Within r2SCAN meta-GGA, Pca2₁ Hf0.25Zr0.75O2 with 6.25% Al on cation sites, compensated by vacancies on 1.56% of O sites (0 GPa, Zr23Hf7Al2O63 quasirandom supercell, single configuration) (remark: not checked against measurements) is found to have a mean optical permittivity of 4.84.

The reaction O-AlMeCl* + OH → O-AlCl(OH)* + Me (ligand's substitution by a radical; following O-H* + AlMe2Cl → O-AlMeCl* + CH4; the grafted Al is bonded to one O and one OH of the surface) on hydroxylated α-cristobalite SiO2(101) with 4.9 single silanols per nm² (surface cell area 1.63 nm²) was studied in r2SCAN+rVV10 (remark: not checked against measurements; a barrierless path may exist; the saddle may be that of another motion; the surface has already gained unpaired spins), where its activation barrier (from the adsorbed state) equals 0.16 eV.